## Mg4CdZnAs4 (Pm), -1.5% biaxial strain in the (100) plane
PET-OMat-S+D3(BJ) (machine-learned potential) results
volume: 20.0 Å³ per atom

## LiLaBi2O7 (I-4m2)
MACE-MPA-0 (machine-learned potential) results
volume: 15.8 Å³ per atom

## nickel (Ni)
PBE results
bulk modulus: 195 GPa
expt.: bulk modulus = 190 GPa (adiabatic)

## Zr4SSe7 (Pm), on the lattice of Sn4SSe7
PBE+D3(BJ) results
calculated band gap: 0.21 eV

## cobalt (Co) (Im-3m)
LDA results
calculated band gap: 0.00 eV
expt.: Co (P63/mmc): band gap = 0 eV (a metal, no gap)

## ScGaS3 (P3m1), at 1.5 GPa
PBE+D3(BJ) results
lowest optical phonon at the zone centre (negative if imaginary): 55.02 cm⁻¹
mean electronic relative permittivity: 7.284
long-wavelength refractive index (mean over directions): 2.699

## MgSn6O7 (C2/m), on the lattice of MgZn6O7
PBEsol results
mean distance to the nearest neighbour: 1.961 Å
mean distance from the Sn site to its 6 nearest neighbours: 2.247 Å

## SnGeO4 (Cmmm), +3% uniaxial strain along [001]
PET-MAD-S 1.6 (machine-learned potential) results
volume: 10.8 Å³ per atom